keatite (SiO2) (P43212), Se substituting for O (site 1 of 3), 1 in 24 / HSE06 / ΔE$_{sub}$: 4.4 eV
MoV$_3$, thin (100)-oriented layer, approx. thickness: 9 Å, orientation: {100} (parent cubic basis), substitution: Cr for outermost V / r2SCAN (remark: doubtful) / total magnetic moment per atom: 0.6 μ_B/atom
Al$_{12}$Co (Im$\bar{3}$) / r2SCAN / volume per atom: 16 Å³ per atom
Al$_3$RhSc$_3$Si$_2$(10$\bar{1}$0) surface (P$\bar{6}$2m), d$_{slab}$ = 11.4 Å / r2SCAN / E$_{vac}$ − E$_F$: 3.4 eV
AgYBaSSe$_2$ (Cmcm), neutral Y antisite on the Ba site, supercell size: 36 atoms / r2SCAN / mean outward relaxation of the nearest neighbours around the defect: -0.172 Å / maximum host-atom displacement Δr$_{max}$: 0.229 Å
Ge$_2$SiC (R3m), Ga substituting for Si (next to 3 C and 1 Si), dopant: Ga, 25% / SCAN / mean density of states in a window of roughly ±0.4 eV centred on E$_F$: 0.148 states/eV per atom
BiYO$_2$I$_2$ (P4mm), 2D sheet, 3 layers thick / r²SCAN+D3(BJ) (remark: doubtful) / E$_{vac}$ − E$_{CBM}$: 5.0 eV
AlVO$_3$(100) surface (P2$_1$/m), d$_{slab}$ = 4.9 Å / r2SCAN (remark: not the ground state) / E$_{vac}$ − E$_{CBM}$: 4.0 eV